We ran PET-MAD-S 1.6 (machine-learned potential) on Ag_{Os} in Os2B3 [P63/mmc] (on 1 of 16 sublattice sites) and found that its ΔE_sub is 4.25 eV.
We ran HSE06+D3(BJ) on S_{Te} (site 2 of 2) in InGa2TeSe2 [P3m1] (on 1 of 8 sublattice sites) and found that its ΔE_sub is -0.81 eV.
We ran PBEsol on Sb_{Se} in a sheet of Ga2SeS (on 1 of 8 sublattice sites) and found that its ΔE_sub is 2.37 eV.
We ran PET-MAD-S 1.6 (machine-learned potential) on Ga_{Al} (next to 8 Al, 3 Mo and 1 W) in WMo2Al8 [C2/m] (on 1 of 24 sublattice sites) and found that its ΔE_sub is 0.28 eV.
When Sn_{In} in InGaAl2O6 [R-3] (on 1 of 4 sublattice sites) is calculated with LDA (remark: doubtful: it includes the strain energy of another functional's geometry), the ΔE_sub is 1.74 eV.
We ran MACE-MPA-0 (machine-learned potential) on Si substituting for Ga in Mo2Ga2C [P63/mmc] (1 in 16) and found that its ΔE_sub is -0.11 eV.
We ran r2SCAN+D3(BJ)+SOC on As_{Te} (site 3 of 3) in Mo4S2Se3Te3 [P1] (on 1 of 6 sublattice sites) (remark: doubtful: it includes the strain energy of another functional's geometry) and found that its ΔE_sub is 0.71 eV.
We ran PBEsol on Zr_{Ti} (site 1 of 2) in Cu2Ti3O8 [C2/m] (on 1 of 6 sublattice sites) (remark: not the ground state) and found that its ΔE_sub is -0.25 eV.
When Mo_{V} (next to 8 V) in V7Co [Im-3m] (on 1 of 28 sublattice sites) is calculated with LDA (remark: doubtful: it includes the strain energy of another functional's geometry), the ΔE_sub is -0.24 eV.
When Cr_{Sn} in ilmenite-type ZnSnO3 (on 1 of 8 sublattice sites) is calculated with r2SCAN+rVV10, the ΔE_sub is -0.46 eV.
When S substituting for As (site 4 of 5) in In7GaAs5Sb3 [Pm] (1 in 10) is calculated with r2SCAN (remark: doubtful), the ΔE_sub is 0.02 eV.
When K substituting for Ta in theta-TaN [P-6m2] (1 in 18) is calculated with PBEsol, the ΔE_sub is 7.13 eV.